LuTa/a-SiO$_2$ by r2SCAN with HSE06 band edges (remark: a learned potential made the glass; doubtful) -> hole barrier 5.886 eV
ZrSiSe (001)/Bi$_2$S$_3$ (100) contact by r2SCAN+rVV10 with HSE06 band edges (remark: this method failed a lab check: a barrier's change between two metals on one substrate) -> hole barrier 1.38 eV